optB88-vdW gives CaLa2Ag2Al7 (space group R3m) (remark: doubtful: it includes the strain energy of another functional's geometry) a ΔH_mix relative to Ca3Ag2Al7 (R-3m) and La3Ag2Al7 (R-3m) of 2.869 meV/atom.